{"formula": "Ir4ZnAl3 intermetallic", "sg": "Pmmm, #47", "xc": "a learned potential, quasi-harmonic to first order, on a structure that the potential relaxed and DFT didn't", "α_c (300 K, MLIP) [ppm/°C]": 7.5}
{"formula": "tantalum molybdenum boride TaMoB2", "sg": "Amm2, #38", "xc": "a learned potential, quasi-harmonic to first order, on a structure that the potential relaxed and DFT didn't", "α_c (300 K, MLIP) [ppm/°C]": 4.8}
{"formula": "zinc blende aluminium arsenide", "sg": "F-43m, #216", "measured": "linear thermal expansion coefficient 5.2 10⁻⁶/K (sphalerite, 300 to 1100 K, mean, from lattice parameter data)", "xc": "a learned potential, quasi-harmonic to first order, on a structure that the potential relaxed and DFT didn't", "α_c (300 K, MLIP) [ppm/°C]": 4.0}
{"formula": "iron boride Fe3B2", "sg": "P4/mbm, #127", "xc": "a learned potential, quasi-harmonic to first order, on a structure that the potential relaxed and DFT didn't", "α_c (300 K, MLIP) [ppm/°C]": 6.2}
{"formula": "chalcopyrite zinc germanium diphosphide", "measured": "linear thermal expansion coefficient 5 10⁻⁶/K (tetragonal, single crystal, along c)", "xc": "a learned potential, quasi-harmonic to first order, on a structure that the potential relaxed and DFT didn't", "α_c (300 K, MLIP) [ppm/°C]": 4.1}
{"formula": "Al2GeTe", "sg": "I-42d, #122", "xc": "a learned potential, quasi-harmonic to first order, on a structure that the potential relaxed and DFT didn't", "α_c (300 K, MLIP) [ppm/°C]": 4.4}
{"formula": "CuAlSnS4", "sg": "Imma", "xc": "a learned potential, quasi-harmonic to first order, on a structure that the potential relaxed and DFT didn't", "α_c (300 K, MLIP) [ppm/°C]": 9.6}
{"formula": "SrCeN2", "sg": "R-3m", "xc": "a learned potential, quasi-harmonic to first order, on a structure that the potential relaxed and DFT didn't", "α_c (300 K, MLIP) [ppm/°C]": 10.9}